Calculated properties

a collision-limit estimate on ωB97M-V//PBE0-D3(BJ) predicts that the gas-phase reaction WCl(NH2)5 → WCl(NH2)4 + NH2 (remark: not checked against measurements) has a log10 of an upper bound on the high-pressure rate constant in s⁻¹ at 200 °C of -0.5, a log10 of an upper bound on the high-pressure rate constant in s⁻¹ at 300 °C of 3.0 and a log10 of an upper bound on the high-pressure rate constant in s⁻¹ at 400 °C of 5.4.
HSE06 (partly with r2SCAN force constants) + T-matrix and Boltzmann transport gives Ca on Zn's site in wurtzite ZnO (P63mc) (neutral, 1e20 defects/cm³) (remark: the same calculation in r2SCAN missed its lab check) a mean defect scattering rate of 1.5 THz phonons of 2.7 ns⁻¹, a mean defect scattering rate of 2 THz phonons of 9.8 ns⁻¹, a mean defect scattering rate of 3 THz phonons of 30 ns⁻¹ and a mean defect scattering rate of 4 THz phonons of 13 ns⁻¹.